{"compound": "Ca₂IrPdSn₄", "space_group": "Amm2, orthorhombic", "method": "r²SCAN", "reflectance (450 nm) [%]": 48, "reflectance (550 nm) [%]": 47, "reflectance (633 nm) [%]": 49, "reflectance (650 nm) [%]": 49}
{"compound": "HfTaNb₄", "space_group": "C2/m, monoclinic", "method": "r²SCAN", "reflectance (450 nm) [%]": 50, "reflectance (550 nm) [%]": 49, "reflectance (633 nm) [%]": 57, "reflectance (650 nm) [%]": 60}
{"compound": "SrNi₅P₃", "space_group": "Cmcm, orthorhombic", "method": "r²SCAN", "reflectance (450 nm) [%]": 46, "reflectance (550 nm) [%]": 56, "reflectance (633 nm) [%]": 53, "reflectance (650 nm) [%]": 53}
{"compound": "Rh₂AgSi", "space_group": "P4/mmm, tetragonal", "method": "r²SCAN", "reflectance (450 nm) [%]": 47, "reflectance (550 nm) [%]": 52, "reflectance (633 nm) [%]": 58, "reflectance (650 nm) [%]": 58}